First-principles data

At the transition-state theory on ωB97M-V//r2SCAN+rVV10 level, acetone adsorbed on OH-terminated amorphous HfO2 (6.7 OH nm⁻²) (1.19 nm² cell, gas at 10 Pa) (remark: not checked against measurements; one patch of a glass that a learned potential made) shows a log10 θeq of the intact molecule at 250 °C, neglecting reactions of -3.1.